crystal & space group & method & result & measured \\
\hline
Co4Ni & I4/m & r²SCAN+SOC & magnetic anisotropy constant -0.68 MJ/m³; magnetic anisotropy energy -0.045 meV per magnetic atom; spin magnetisation 1.75 T & Co0.8Ni0.2 (alloy, hcp, P63/mmc): magnetic anisotropy constant = 0.17 MJ/m³ (single crystal, K1 (Ku1), minor fcc phase present, torque magnetometry); Ni0.2Co0.8 (alloy, hcp, P63/mmc): saturation magnetisation = 1.635 T \\
C10H14Cu2N4O8 & P-1, #2 & r²SCAN+rVV10 & nearest neighbours (Cu–O) 1.88 Å & - \\